First-principles data

dissociation of adsorbed EtCpH into adsorbed EtCp and H on Ru(10-11), EtCpH: 1-ethylcyclopentadiene by r²SCAN+rVV10//rev-vdW-DF2 (remark: not checked against measurements) => reaction energy at infinite separation of the adsorbed species -0.69 eV
dissociation of adsorbed SiClOH into adsorbed OH and SiCl on Si-terminated hexagonal MoSi2(10-11) by r²SCAN+rVV10//rev-vdW-DF2 (remark: not checked against measurements) => reaction energy at infinite separation of the adsorbed species -0.29 eV
amorphous SiO2 with a methylated surface, used as a model of SiOCH, having 2.8 Si-CH3 and 1.4 OH per square nanometer, reaction O-H* + HfCp2Cl2 → O-Hf(C5H5)Cl2* + CpH (HfCp2Cl2 = dichlorobis(cyclopentadienyl)hafnium), supercell area of 1.45 nm² by HSE06-D3(BJ)//r²SCAN+rVV10 (remark: not checked against measurements; one patch of a glass that a learned potential made; the slab may have a lower form) => reaction energy before product desorption, relative to the separated reactants -1.01 eV, ΔE, separated reactants → separated products -0.58 eV, ΔE, separated reactants → separated products, annealed surface -0.71 eV, E_des of the gaseous product 0.43 eV
the reaction Ti(N(CH3)2)2(NH)Cl* → Ti(N(CH3)2)2Cl* + NH* on N/Ti-terminated TiN(100) by optB88-vdW//rev-vdW-DF2 (remark: this method puts whole depositions too far uphill) => reaction energy at infinite separation of the adsorbed species 2.11 eV
decomposition of surface-bound BH2OC(CH3)(CHC(CH3)(O)) to adsorbed acetylacetonate and adsorbed BH2 on rhodium (111), acac: acetylacetonate by RPBE//rev-vdW-DF2 (remark: not checked against measurements) => reaction energy at infinite separation of the adsorbed species -0.02 eV
bond scission of adsorbed C2H5 that gives CH3CH* and H* on molybdenum (110) by optB88-vdW//rev-vdW-DF2 (remark: not checked against measurements) => reaction energy at infinite separation of the adsorbed species -0.32 eV
surface step CHCCHO* + O* → CHCCO* + OH* on the (111) face of copper by optB88-vdW//rev-vdW-DF2 (remark: not checked against measurements) => reaction energy at infinite separation of the adsorbed species -0.17 eV
CH3CCH(ads) → CH3CC(ads) + H(ads) on Al-terminated γ-TiAl(110) by RPBE//rev-vdW-DF2 (remark: not checked against measurements) => reaction energy at infinite separation of the adsorbed species -0.24 eV
bond scission of adsorbed N2O that gives N2* and O* on iridium (111) by r²SCAN+rVV10//rev-vdW-DF2 (remark: not checked against measurements) => reaction energy at infinite separation of the adsorbed species -2.50 eV
reaction cyclo[CH(SiCl)CHCHCHCH]* → (Cp)* + SiCl* on Si/Ti-terminated C54-TiSi2(131) (axes a < b < c) by optB88-vdW//rev-vdW-DF2 (remark: not checked against measurements) => reaction energy at infinite separation of the adsorbed species -1.04 eV
Si(100)-(2×1) slab fully Cl-capped at the dimers, one Cl per dimer atom, etch step (*Si)SiCl3 + Cl2(g) → *SiCl + SiCl4(g) (Cl2 breaking the last Si-Si back bond; once the site has reacted with 2 Cl2), cell area 1.18 nm² by HSE06-D3(BJ)//r²SCAN+rVV10 (remark: not checked against measurements; includes the strain of a crowded layer) => E_rxn, isolated reactants to isolated products -4.21 eV
Al(CH3CH(CH2)CH3)3I* → Al(CH3CH(CH2)CH3)3* + I* on the Al-terminated θ-CuAl2(001) surface by r²SCAN+rVV10//rev-vdW-DF2 (remark: this method puts whole depositions too far uphill) => reaction energy at infinite separation of the adsorbed species -0.26 eV
fragmentation of surface-bound Mo(HCl)(NH)Cl4 into surface-bound Mo(NH)Cl4 and HCl on the (001) face of beta-Mo2N terminated by molybdenum and nitrogen by RPBE//rev-vdW-DF2 (remark: this method puts whole depositions too far uphill) => reaction energy at infinite separation of the adsorbed species -1.45 eV
hydroxylated monoclinic HfO2(-111), with 2.3 terminal OH and 2.3 bridging OH per nm², reaction O-HfBr3* + H2O → O-HfBr2(OH)* + HBr (co-reactant's ligand exchange; following O-H* + HfBr4 → O-HfBr3* + HBr; the grafted Hf is bonded to two O and one OH of the surface), 1.31 nm² cell by r²SCAN+rVV10 (remark: not checked against measurements; other bonds change too) => energy of reaction between isolated reactants and isolated products 0.21 eV, energy of the adsorbed products relative to the separated reactants, before desorption -0.42 eV, desorption energy of the gas-phase product 0.63 eV
W(110) (clean surface), reaction MoCl5 → MoCl4* + Cl* at a full inhibitor layer of 1,3-dimethylimidazol-2-ylidene (bound by IMe → C5H7N2* + ½ H2; 3.4 per nm²), supercell area of 1.48 nm² by r²SCAN+rVV10 (remark: not checked against measurements; the inhibitors move aside, over an unknown barrier) => reaction energy before product desorption, relative to the separated reactants -3.58 eV
a-Si3N4 surface bearing 4.3 NH2 groups and 4.3 NH groups per nm², reaction [CH3O3S]* + Hf(NMe2)4 → NMe2* + [CH3O3S]Hf(NMe2)3 (Hf(NMe2)4 = tetrakis(dimethylamido)hafnium) at a full inhibitor layer of methanesulfonic acid (bound by MeSO3H + NH2* → CH3SO3* + NH3; 3.4 per nm²), supercell area of 1.16 nm² by r²SCAN+rVV10 (remark: not checked against measurements; its edge-sharing tetrahedra may be unusually reactive; one patch of a glass that a learned potential made; the slab has a lower form) => reaction energy before product desorption, relative to the separated reactants -1.35 eV, ΔE, separated reactants → separated products -0.50 eV
surface step CoCl2* + H* → CoCl* + HCl* on the (0001) face of cobalt by optB88-vdW//rev-vdW-DF2 (remark: this method puts whole depositions too far uphill) => reaction energy at infinite separation of the adsorbed species 1.82 eV
formation of surface-bound Al(Me-amd) and C2H5 species from adsorbed Al(Me-amd)(C2H5) on the Al/Sc-terminated (111) facet of Al3Sc, Me-amd: N,N'-dimethylacetamidinate by r²SCAN+rVV10//rev-vdW-DF2 (remark: this method puts whole depositions too far uphill) => reaction energy at infinite separation of the adsorbed species 0.17 eV
Cu2O(100) with 5.6 bridging OH/nm² (model of native copper oxide), reaction Ru(chd)(CO)3 → Ru(chd)(CO)2* + CO (Ru(chd)(CO)3 = tricarbonyl(1,3-cyclohexadiene)ruthenium), supercell area of 1.43 nm² by HSE06-D3(BJ)//r²SCAN+rVV10 (remark: not checked against measurements) => reaction energy before product desorption, relative to the separated reactants 0.18 eV, ΔE, separated reactants → separated products 0.61 eV, ΔE, separated reactants → separated products, annealed surface 0.42 eV, E_des of the gaseous product 0.43 eV
a-TiO2 slab with 4.1 surface OH per nm², reaction O-H* + HfCl4 → O-HfCl3* + HCl at a full inhibitor layer of pyridine (bound by pyridine + H* → C5H6N*; 1.4 per nm²), supercell area of 1.46 nm² by r²SCAN+rVV10 (remark: not checked against measurements; includes a rearrangement of the surface; one patch of a glass that a learned potential made; the reference layer relaxed to a lower form) => ΔE, separated reactants → separated products -0.50 eV
Nb(110) with 0.8 Br/nm² on the terrace, etch step *Nb + *Br → NbBr(g) (the Nb is an adatom, and takes Br from the terrace), cell area 1.23 nm² by RPBE//r²SCAN+rVV10 (remark: not checked against measurements; its electronic state is in doubt) => ΔE_rxn before desorption of the products 0.18 eV
reaction Nb(Cp)* + H* → Nb* + CpH* on Si-terminated NbSi2(10-12) by RPBE//rev-vdW-DF2 (remark: this method puts whole depositions too far uphill; the surface itself rearranges) => reaction energy at infinite separation of the adsorbed species 2.35 eV
the reaction AlH(CH3)F* → AlHF* + CH3* on Al/Ir-terminated IrAl(110) by optB88-vdW//rev-vdW-DF2 (remark: this method puts whole depositions too far uphill; a bond is so stretched that an adsorbate may be little more than its pieces) => reaction energy at infinite separation of the adsorbed species 0.36 eV